Compound  Space group  Case  Functional  Result
zinc-blende GaAs  F-43m  interstitial Cr, charge +1, 5 unpaired electrons  GGA-PBEsol  isotropic on-site force constant of Cr 4.1 eV/Å²
wurtzite GaN  -  Cr atom occupying a Ga lattice site (Cr_Ga), charge q = 0, 2S = 3  r²SCAN  on-site spring constant k_min of chromium in the most compliant direction 16.5 eV/Å²; on-site force constant of Cr along the intermediate principal axis 16.8 eV/Å²; on-site IFC of Cr (stiffest axis) 20.3 eV/Å²
2H-AlN  -  Cr atom occupying an Al lattice site (Cr_Al), defect charge -1, spin magnetic moment 4 μ_B  HSE  on-site spring constant k_min of chromium in the most compliant direction 8.4 eV/Å²; on-site force constant of Cr along the intermediate principal axis 8.4 eV/Å²; on-site IFC of Cr (stiffest axis) 16.8 eV/Å²
cubic InAs  F-43m  Cr atom occupying an In lattice site (Cr_In), defect charge +1, spin magnetic moment 2 μ_B  HSE  isotropic on-site force constant of Cr 8.4 eV/Å²